First-principles data

* AsSbSeTe₂ in R3m: PET-OMAD-S+D3(BJ) (machine-learned potential) heat of formation -0.12 eV per atom
* Sn₃ZnO₄ in P4mm: DFT (LDA) (remark: doubtful: it includes the strain energy of another functional's geometry) heat of formation -1.42 eV per atom
* NaS in Pm3̄m: DFT (LDA) heat of formation -0.61 eV per atom; vs lab value: Na2S2 (P-62m): formation enthalpy = -397 kJ/mol (298 K)
* Nb₇TiN₈ in P2/m: PET-OMat-S (machine-learned potential) heat of formation -1.03 eV per atom
* Sn₂PbBaSe₆ in P4/mmm: DFT (r2SCAN) (remark: doubtful: it includes the strain energy of another functional's geometry) heat of formation -0.58 eV per atom
* SrHfO2 in R3m: MACE-MPA-0 (machine-learned potential) heat of formation -2.59 eV per atom
* Ti₂ZrPb₃O₉ in Pm: MACE-MPA-0+D3(BJ) (machine-learned potential) heat of formation -2.55 eV per atom
* CaFe2Si4O12 in C2: PBE+U heat of formation -2.88 eV per atom
* ZnO in P6₃/mmc: PBE+D3(BJ) heat of formation -1.16 eV per atom; vs lab value: ZnO (P63mc): formation enthalpy = -348.28 kJ/mol, or -1.8048 eV/atom (298.15 K)
* Ru3CoAl6 in P3m1: AM05 heat of formation -0.39 eV per atom
* Pb6SSe5 in Cm: DFT (PBE) heat of formation -0.48 eV per atom
* SnBi₂Au₃ in C2/m: DFT (PBEsol) heat of formation 0.04 eV per atom
* Ta₂O₅ in Pmm2: DFT (PBE) heat of formation -2.81 eV per atom; vs lab value: Ta2O5 (phase not stated): formation enthalpy = -2091.6 kJ/mol (298 K)
* InSc₂Y₂N₅ in R3m: DFT (PBEsol) (remark: doubtful: it includes the strain energy of another functional's geometry) heat of formation -1.51 eV per atom
* MoTaTi in Imma: PET-OMat-S (machine-learned potential) heat of formation -0.06 eV per atom
* GaIn2SbAs2 in I-4m2: PBE+D4 heat of formation -0.13 eV per atom
* Na₂GeO₂ in P2₁2₁2₁: PBE+D3(BJ) (remark: doubtful: it includes the strain energy of another functional's geometry) heat of formation -1.55 eV per atom
* LiBSTe in Pmm2: DFT (PBEsol) heat of formation -0.34 eV per atom
* SnPbC₂ in P3m1: DFT (PBE) heat of formation 1.08 eV per atom
* Ni₃CoPrC in P6/mmm: DFT (PBE) heat of formation -0.09 eV per atom
* Pb3HfSn2O9 in Cmmm: DFT (PBE) heat of formation -1.63 eV per atom
* TaMnMoP3 in R3: DFT (PBE) heat of formation -0.59 eV per atom
* GeSi₅ in Imm2: DFT (r2SCAN) (remark: doubtful: it includes the strain energy of another functional's geometry) heat of formation 0.01 eV per atom
* CdSnO₂ in P4/nmm: DFT (LDA) heat of formation -1.09 eV per atom